DFT results

unsupported (110) nanosheet comprising 7 cationic layers of t-ZrO2 (P42/nmc), indexed with a = 3.6 Å, b = 3.6 Å, c = 5.2 Å, no adsorbates; one-shot HSE06 on r²SCAN+rVV10 orbitals and geometries (remark: not checked against measurements; it may have no barrier to the lower form; only metastable); γ_surf (mean of both faces): 1.7 J/m²; excess energy over the monoclinic bulk crystal (space group P21/c): 505.3 meV per cation
slab model of the monoclinic Hf0.5Zr0.5O2 (110) surface (P21/c, free-standing, 3 cation layers), alternating Hf and Zr planes, bare surfaces; PBEsol on r²SCAN+rVV10 geometries (remark: not checked against measurements; it may have no barrier to the lower form; only metastable); γ_surf (mean of both faces): 1.8 J/m²; excess energy over the monoclinic bulk crystal (space group P21/c): 1430.7 meV per cation; magnitude of the vacuum potential step across the slab: 0.03 eV
substrate-free HfO2 film 3 cation layers thick, cut parallel to the (100) plane of the antipolar Pbca crystal, indexed with a = 10.0 Å, b = 5.2 Å, c = 5.0 Å, no adsorbates; r²SCAN on r²SCAN+rVV10 geometries (remark: not checked against measurements; it may have no barrier to the lower form; only metastable); γ_surf (mean of both faces): 2.4 J/m²; excess energy over the monoclinic bulk crystal (space group P21/c): 1371.4 meV per cation; magnitude of the vacuum potential step across the slab: 0.25 eV